We ran mBEEF on a neutral In vacancy (site 2 of 2) in Zr12In3Ga in P4/mmm (32-atom cell) and found that its near-Fermi-level density of states (DOS, window half-width ≈ 0.4 eV) is 0.975 states/eV per atom.
When Zn substituting for Ga (site 2 of 3) in MgAg2Ga5 in Pbam (1 in 20) is calculated with LDA, the near-Fermi-level density of states (DOS, window half-width ≈ 0.4 eV) is 0.325 states/eV per atom.
When LaCoIr in Imma is calculated with GGA-PBEsol, the near-Fermi-level density of states (DOS, window half-width ≈ 0.4 eV) is 1.206 states/eV per atom, the shear modulus (VRH average) is 48.51 GPa, the isotropic Young's modulus in the Voigt–Reuss–Hill (VRH) scheme is 132.4 GPa, the highest Γ-point phonon frequency of the simulation cell is 216.9 cm⁻¹, the enthalpy of mixing ΔH_mix from the Fd3̄m end members LaIr₂ and LaCo₂ is -31.62 meV/atom and the VRH Poisson's ratio is 0.364.
When hexagonal Pd₂Si in P6̄2m is calculated with GGA-PBEsol, the near-Fermi-level density of states (DOS, window half-width ≈ 0.4 eV) is 0.227 states/eV per atom.
When a neutral vacancy on the Ga sublattice (V_Ga) (next to 8 Ga, 2 Sr and 2 Zn) in triclinic Ga₉Zn₃Sr in P1̄ (calculated in a cell of 26 atoms) is calculated with GGA-PBEsol, the near-Fermi-level density of states (DOS, window half-width ≈ 0.4 eV) is 0.361 states/eV per atom.
We ran HSE on RuCo2NiAl4 in P4/mmm and found that its near-Fermi-level density of states (DOS, window half-width ≈ 0.4 eV) is 0.236 states/eV per atom, its spin polarization near the Fermi level is 6.52 % and its largest local spin magnetic moment μ_spin is 1.317 μB.
We ran HSEsol on Be on the Sn site (Be_Sn) in trigonal SnIr in P3̄m1 (substituted fraction x = 1/18) and found that its near-Fermi-level density of states (DOS, window half-width ≈ 0.4 eV) is 0.284 states/eV per atom.
We ran GGA-PBEsol on orthorhombic Ag₅Pd₃ in Cmmm and found that its near-Fermi-level density of states (DOS, window half-width ≈ 0.4 eV) is 0.436 states/eV per atom.